{"compound": "Ni3Si2", "space_group": "Pmma", "method": "DFT (r2SCAN)", "volume [Å³ per atom]": 12}
{"compound": "tetragonal CuCo2InS4", "space_group": "I-42m", "method": "DFT (r2SCAN)", "volume [Å³ per atom]": 19}